At the r2SCAN+U level, Li2Ni3RuO8 (space group P1, No. 1) shows a total magnetic moment per atom of 0.0 μB/atom.
At the r2SCAN level, La2CuZrO6 (space group P21/c) shows a largest atom-resolved magnetic moment of 0.54 Bohr magnetons, a net magnetization of 0.00 T and an energy of the lowest non-ferromagnetic order relative to the ferromagnetic state of -109 meV per magnetic atom.
At the r2SCAN+rVV10 level, CsGa25Ge23Te24 (space group R3) shows a shear modulus G of 10 GPa and a Young's modulus of 24 GPa.
According to PBE, Ce2TiB5 (space group Pmma, No. 51) has a computed bandgap energy of 0.0 eV.